Computed values

intermetallic NiPt₂Au (space group P4/mmm) | r2SCAN | formation energy: -0.1 eV/atom
Y₃PO₃ (space group C2/m) | r2SCAN | formation energy: -3.2 eV/atom
BaMn3Cr4O12 (space group Im-3) | r²SCAN+U | formation energy: -2.3 eV/atom
intermetallic La₂Zn₅Ga₃ (space group Ibam) | r2SCAN | formation energy: -0.5 eV/atom
zirconium iron nitride (Zr₃FeN) (space group Cmcm) | r2SCAN | formation energy: -0.8 eV/atom
MnGa₂Br₄Cl₄ (space group C2/m) | r²SCAN+U+rVV10 | formation energy: -1.2 eV/atom
intermetallic Ca₅ZnPb₃ (space group P6₃/mcm) | r2SCAN | formation energy: -0.6 eV/atom
intermetallic La₂Ir (space group Cmc2₁) | r2SCAN | formation energy: -0.6 eV/atom
intermetallic Ti₂Ni₅Rh (space group Pbam) | r2SCAN | formation energy: -0.5 eV/atom
intermetallic Zr₅Mn₄Cu (space group P4/mmm) | r2SCAN | formation energy: 0.0 eV/atom
strontium rhodium silver nitride (Sr₂RhAgN) (space group P4/mmm) | r2SCAN | formation energy: -0.5 eV/atom
cesium palladium cadmium hydride (Cs₂PdCdH₆) (space group Fm3̄m) | r2SCAN | formation energy: -0.2 eV/atom
calcium chromium platinum phosphide (Ca₂CrPt₇P₃) (space group I4̄m2) | r2SCAN | formation energy: -0.9 eV/atom
intermetallic RuRh₃Al₄ (space group Pmmm) | r2SCAN | formation energy: -1.1 eV/atom
intermetallic Zr₂Ti₂Co₂In₅ (space group P2/m) | r2SCAN | formation energy: -0.3 eV/atom
Sc2V3Ge4 (space group P21/c) | r2SCAN | formation energy: -0.7 eV/atom
sodium protactinium neptunium sulfide (Na₃PaNp₂S₆) (space group C2/m) | r2SCAN | formation energy: -1.8 eV/atom
La5Pd2Ge (space group I4/mcm) | r2SCAN | formation energy: -0.7 eV/atom
Y₈AuGe₃Te₄ (space group R3̄m) | r²SCAN+rVV10 | formation energy: -1.4 eV/atom
CuCd2F6 (space group P42/mnm) | r²SCAN+U | formation energy: -2.2 eV/atom
ordered Rb₀.₅Li₀.₅PbBr₃ (space group R3) | r²SCAN+rVV10 | formation energy: -1.3 eV/atom
intermetallic V₂NiRu (space group P4/mmm) | r2SCAN | formation energy: -0.2 eV/atom
C₁₆H₁₇N₅O₂ (space group Cc) | r²SCAN+rVV10 | formation energy: -0.1 eV/atom
Rb₂TlAsF₆ (space group R3) | r2SCAN | formation energy: -2.5 eV/atom
C₁₀H₈F₅O₄Re (space group P1̄) | r²SCAN+rVV10 | formation energy: -0.7 eV/atom
Li4ScUO6 (space group C2) | r²SCAN+U | formation energy: -2.9 eV/atom
titanium selenide (Ti₂Se₃) (space group C2/c) | r2SCAN | formation energy: -1.3 eV/atom
vanadium iridium carbide (V₂IrC) (space group P6₃/mmc) | r2SCAN | formation energy: -0.6 eV/atom
intermetallic Mg₈Au₂In (space group C2/m) | r2SCAN | formation energy: -0.3 eV/atom
La4Y3 (space group I4/mmm) | r2SCAN | formation energy: 0.0 eV/atom
Pd2Al3 (space group I4/mmm) | r2SCAN | formation energy: -0.7 eV/atom
barium palladium silicide (Ba₃Pd₄Si₄) (space group Immm) | r2SCAN | formation energy: -0.7 eV/atom